{"formula": "CaMg2Y3", "sg": "P4/mmm", "case": "(110) surface, 10.6 Å film", "xc": "PET-OMAD-S (machine-learned potential)", "surface energy [J/m²]": 0.8}
{"formula": "TiMnIrSn(110) slab", "sg": "F-43m", "case": "8.7-Å-thick slab", "xc": "r2SCAN meta-GGA", "remark": "doubtful", "average nearest-neighbor distance [Å]": 2.629, "film thickness (nucleus to nucleus) [Å]": 8.484, "shortest nearest-neighbor distance [Å]": 2.488}
{"formula": "Hf2ZrV2Se10", "sg": "C2/m", "case": "sheet, 2 layers", "xc": "r2SCAN+rVV10", "magnetization M [μ_B/atom]": 0.2}
{"formula": "PrAl2Si2", "sg": "P-3m1", "case": "(10-11) surface, 12.7 Å film", "xc": "DFT (PBEsol)", "magnetization M [μ_B/atom]": 0.5}
{"formula": "CaCrO3", "case": "(001) film, about 8 Å thick, with S for the outermost O", "xc": "PBEsol+DMFT", "calculated energy gap [eV]": 0.0}
{"formula": "V2Mo2C3(001) slab", "sg": "C2/m", "case": "5.1-Å-thick slab", "xc": "mBEEF", "near-Fermi-level density of states (DOS, window half-width ≈ 0.2 eV) [states/eV per atom]": 0.543}
{"formula": "Mo4S4Se3Te", "sg": "P1", "case": "sulfur-site phosphorus (site 1 of 4), 1 of 8 replaced", "xc": "rVV10", "remark": "doubtful: it relaxed to a cell whose proportions differ from the given one's by over 8%", "substitution energy [eV]": 1.4}
{"formula": "La2Au3GaAl4", "sg": "C222", "xc": "AM05", "near-Fermi-level density of states (DOS, window half-width ≈ 0.4 eV) [states/eV per atom]": 0.453}
{"formula": "CaPuO4(11-20) slab", "sg": "R-3m", "case": "3.8-Å-thick slab", "xc": "SevenNet-l3i5 (machine-learned potential)", "surface energy [J/m²]": 0.5}
{"formula": "YRhZn(10-10) slab", "sg": "P-62m", "case": "12.2-Å-thick slab", "xc": "MS-PBEl", "remark": "doubtful", "near-Fermi-level density of states (DOS, window half-width ≈ 0.2 eV) [states/eV per atom]": 0.386}
{"formula": "SrTl2O2", "sg": "R-3m", "case": "freestanding sheet, layer count 2", "xc": "vdW-DF-cx", "electron affinity (EA) [eV]": 2.9}
{"formula": "Sn3Pt2S8Se2", "sg": "P3m1", "case": "neutral sulfur vacancy (site 4 of 8), 60 atoms per supercell", "xc": "HSE06+D3(BJ)", "calculated widest band gap in the vicinity of the Fermi level [eV]": 0.711, "calculated energy of the lowest unoccupied state relative to the highest occupied state [eV]": 0.711}
{"formula": "pyrite-type SiN2", "case": "silicon-site rhodium, 1 of 16 replaced", "xc": "r2SCAN meta-GGA", "total spin moment ms of the cell [Bohr magnetons]": 1, "maximum local spin moment [Bohr magnetons]": 0.448}
{"formula": "Mg5Rh6Cu", "sg": "Immm", "case": "(001) surface, 19.4 Å film", "xc": "HSE06 hybrid DFT", "near-Fermi-level density of states (DOS, window half-width ≈ 0.2 eV) [states/eV per atom]": 0.518}
{"formula": "BaSr3Zn2", "sg": "C2/m", "case": "neutral Zn vacancy (site 1 of 2), 36-atom cell, from the pure elements", "xc": "PET-MAD-S 1.6 (machine-learned potential)", "formation enthalpy [eV]": 0.6}
{"formula": "La3Ta2N6", "case": "(101)-oriented film, thickness ~12 Å, Sb replacing the outermost Ta atoms", "xc": "DFT (PBEsol)", "near-Fermi-level density of states (DOS, window half-width ≈ 0.2 eV) [states/eV per atom]": 0.321}
{"formula": "Pb6S5Se", "sg": "P-3m1", "case": "sulfur-site nitrogen (site 2 of 3), 1 of 15 replaced", "xc": "N12", "remark": "doubtful: the moment doesn't fit the electron count, so bands are partly filled on this k-mesh", "calculated widest band gap in the vicinity of the Fermi level [eV]": 0.469, "calculated energy of the lowest unoccupied state relative to the highest occupied state [eV]": 0.000}
{"formula": "CuAl5", "sg": "Pmmm", "case": "(110) surface, 6.7 Å film", "xc": "DFT (PBEsol)", "work function [eV]": 4.1}
{"formula": "Rb2NiCl5(100) slab", "sg": "I4mm", "case": "10.5-Å-thick slab", "xc": "vdW-DF2", "electron affinity (EA) [eV]": 6.1}
{"formula": "FrAuI2Cl", "sg": "I4/mmm", "case": "(100) surface, 4.1 Å film", "xc": "HISS", "calculated energy gap [eV]": 2.0}
{"formula": "V2Pd3(110) slab", "sg": "I4/mmm", "case": "7.6-Å-thick slab", "xc": "r2SCAN meta-GGA", "remark": "doubtful: the cells may be in different spin or electronic states, so their differences needn't come from the stated change", "surface energy [J/m²]": 1.9}
{"formula": "Pd3Al", "sg": "P4/mbm", "xc": "DFT (PBEsol)", "near-Fermi-level density of states (DOS, window half-width ≈ 0.4 eV) [states/eV per atom]": 0.599}
{"formula": "In2Ga2P3As", "sg": "P3m1", "case": "neutral In-on-P antisite (site 5 of 6), 48-atom cell", "xc": "r2SCAN+D3(BJ)", "remark": "doubtful", "total spin moment ms of the cell [Bohr magnetons]": 0.209, "maximum local spin moment [Bohr magnetons]": 0.028}
{"formula": "ScRh6As4", "sg": "P-6m2", "case": "Si substituting for As (9-fold site), 1 in 12", "xc": "r2SCAN meta-GGA", "lattice constant a [Å]": 7.187, "unit-cell parameter c [Å]": 3.715, "mean dopant–neighbour distance over the 9 closest atoms [Å]": 2.487, "relative change in volume per atom [%]": -0.742}
{"formula": "RbK2V3Cl18", "sg": "Imm2", "xc": "r2SCAN meta-GGA", "remark": "doubtful: it includes the strain energy of another functional's geometry", "formation energy from the elements [eV/atom]": -1.5}
{"formula": "Ga2Al2P3As", "sg": "P1", "case": "neutral Ga-on-P antisite (site 6 of 6), 32-atom cell, from the pure elements", "xc": "PBEsol+D3(BJ)", "remark": "doubtful: it includes the strain energy of another functional's geometry", "formation enthalpy [eV]": 3.5}
{"formula": "Zr3TiWSi3", "sg": "P-6c2", "xc": "AM05", "near-Fermi-level density of states (DOS, window half-width ≈ 0.4 eV) [states/eV per atom]": 0.609}
{"formula": "palmierite-type Ba3Nb2O8", "sg": "R-3m", "case": "Se substituting for Nb, 1 in 4", "xc": "SCAN+rVV10", "maximum local spin moment [Bohr magnetons]": 0.214}
{"formula": "HfTi2O", "case": "(100)-oriented film, with a thickness of about 9 Å, orientation given in the ordered crystal's own axes", "xc": "HSE06 hybrid DFT", "work function [eV]": 4.0}
{"formula": "Sc4Ni3PtSe14", "sg": "R-3m", "xc": "DFT-LDA", "remark": "doubtful: it includes the strain energy of another functional's geometry", "mixing enthalpy with respect to Fd-3m Sc2Ni2Se7 and Fd-3m Sc2Pt2Se7 [meV/atom]": 4.147}
{"formula": "D03 Fe3Ge", "case": "germanium-site tin, 1 of 8 replaced", "xc": "DFT (PBEsol)", "near-Fermi-level density of states (DOS, window half-width ≈ 0.4 eV) [states/eV per atom]": 0.881, "spin polarisation of the electronic states near the Fermi level [%]": -2.17, "total spin moment ms of the cell [Bohr magnetons]": 41.35, "maximum local spin moment [Bohr magnetons]": 2.591}
{"formula": "In3Al5P6Sb2", "sg": "Cm", "case": "neutral indium vacancy (site 1 of 3), 48-atom host supercell, chemical potentials taken from the elemental phases", "xc": "PET-OMAD-S (machine-learned potential)", "formation enthalpy [eV]": 3.3}